| Compound | Symmetry | System | Method | Result |
|---|---|---|---|---|
| NiIn2S4 (nickel thioindate) | Fd-3m | - | AM05 | DOS within ~0.4 eV of EF 0.668 states/eV per atom; near-EF spin polarization -29.02 %; highest spin magnetic moment among all atomic sites 0.795 μ_B |
| alpha-molybdenum digermanide | - | under biaxial strain of -3% in the (001) plane | DFT (PBEsol) | DOS within ~0.4 eV of EF 0.148 states/eV per atom; strain energy Es 34.73 meV/atom; average in-plane stress (tensile positive) -12.41 GPa |